Simulation summary

r2SCAN meta-GGA run on (Ca, Si)-codoped w-Al₀.₇₅Sc₀.₂₅N with Ca on 4.17% and Si on 4.17% of cation sites, stress-free, one quasi-random Al32Sc12Si2Ca2N48 cell finished: ε⊥(0) relative to c at fixed strain = 9.39, εzz (static, z ∥ c) at constant strain = 12.44
r2SCAN meta-GGA run on wurtzite Al₀.₇₅Sc₀.₂₅N containing 2.08 at.% indium relative to total cations, stress-free, one quasi-random Al35Sc12InN48 cell finished: ε⊥(0) relative to c at fixed strain = 9.16, εzz (static, z ∥ c) at constant strain = 11.96
DFT-LDA run on wurtzite Al₀.₆₇Sc₀.₃₃N containing 8.33 at.% lutetium relative to total cations, stress-free, one quasi-random Al28Sc16Lu4N48 cell finished: ε⊥(0) relative to c at fixed strain = 10.20, εzz (static, z ∥ c) at constant strain = 14.68
r2SCAN meta-GGA run on wurtzite AlN containing 41.7 at.% scandium relative to total cations, (0001) film at -2% biaxial strain, one quasi-random Al28Sc20N48 cell (remark: not checked against measurements) finished: ε⊥(0) relative to c at fixed strain = 9.64, εzz (static, z ∥ c) at constant strain = 12.26
r2SCAN meta-GGA run on wurtzite GaN containing 16.7 at.% lanthanum relative to total cations, (0001) film at +3% biaxial strain, one quasi-random Ga40La8N48 cell (remark: not checked against measurements) finished: ε⊥(0) relative to c at fixed strain = 14.03, εzz (static, z ∥ c) at constant strain = 14.98
r2SCAN meta-GGA run on wurtzite AlN with Mg on 8.33% of the cation sites and Hf on 8.33% of the cation sites, (0001) film at -3% biaxial strain, one quasi-random Al40Mg4Hf4N48 cell (remark: not checked against measurements) finished: ε⊥(0) relative to c at fixed strain = 8.01, εzz (static, z ∥ c) at constant strain = 9.99
r²SCAN+rVV10 run on (Be, Hf)-codoped w-AlN with Be on 8.33% and Hf on 8.33% of cation sites, stress-free, one quasi-random Al40Be4Hf4N48 cell finished: ε⊥(0) relative to c at fixed strain = 8.72, εzz (static, z ∥ c) at constant strain = 13.54
r²SCAN+rVV10 run on silicon-doped wurtzite Al₀.₇₅Sc₀.₂₅N (6.25% of the cation sites) with 2.08% compensating cation vacancies, (0001) film at -3% biaxial strain, one quasi-random Al32Sc12Si3N48 cell (remark: not checked against measurements) finished: ε⊥(0) relative to c at fixed strain = 9.07, εzz (static, z ∥ c) at constant strain = 11.31
HSE06 hybrid DFT run on wurtzite GaN with Zn on 12.5% of the cation sites and Hf on 12.5% of the cation sites, stress-free, one quasi-random Ga36Zn6Hf6N48 cell (remark: not checked against measurements) finished: ε⊥(0) relative to c at fixed strain = 10.12, εzz (static, z ∥ c) at constant strain = 13.07
DFT-LDA run on zirconium-doped wurtzite AlN (6.25% of the cation sites) with 2.08% compensating cation vacancies, (0001) film at 0% biaxial strain, one quasi-random Al44Zr3N48 cell (remark: not checked against measurements) finished: ε⊥(0) relative to c at fixed strain = 8.69, εzz (static, z ∥ c) at constant strain = 12.25
DFT (PBEsol) run on wurtzite ZnO with Be on 8.33% of the cation sites, (0001) film at +1% biaxial strain, one quasi-random Zn44Be4O48 cell (remark: not checked against measurements) finished: ε⊥(0) relative to c at fixed strain = 9.87, εzz (static, z ∥ c) at constant strain = 10.76
DFT-LDA run on wurtzite Al₀.₇₅Sc₀.₂₅N containing 8.33 at.% yttrium relative to total cations, stress-free, one quasi-random Al32Sc12Y4N48 cell finished: ε⊥(0) relative to c at fixed strain = 10.08, εzz (static, z ∥ c) at constant strain = 14.00
r2SCAN meta-GGA run on wurtzite Ga0.75Sc0.25N with Y on 4.17% of the cation sites, stress-free, one quasi-random Ga34Sc12Y2N48 cell (remark: not checked against measurements) finished: ε⊥(0) relative to c at fixed strain = 10.74, εzz (static, z ∥ c) at constant strain = 13.15
DFT-LDA run on Al₀.₇₅Sc₀.₂₅N:P (wurtzite, 4.17% of anion sites substituted), stress-free, one quasi-random Al36Sc12P2N46 cell finished: ε⊥(0) relative to c at fixed strain = 10.05, εzz (static, z ∥ c) at constant strain = 13.23
r2SCAN meta-GGA run on wurtzite Al₀.₆₇Sc₀.₃₃N co-doped with Hf on 2.08% of cation sites and C on 2.08% of anion sites, stress-free, one quasi-random Al31Sc16HfCN47 cell finished: ε⊥(0) relative to c at fixed strain = 9.68, εzz (static, z ∥ c) at constant strain = 13.78
r2SCAN meta-GGA run on (Ca, Ti)-codoped w-GaN with Ca on 12.5% and Ti on 12.5% of cation sites, stress-free, one quasi-random Ga36Ca6Ti6N48 cell (remark: not checked against measurements) finished: ε⊥(0) relative to c at fixed strain = 11.32, εzz (static, z ∥ c) at constant strain = 12.94